Calculated properties

| Formula | Symmetry | Theory | Magnetic moment [μB per atom] |
|---|---|---|---|
| Rh6CoCuGa8 | I4/mmm | r²SCAN | 0.1 |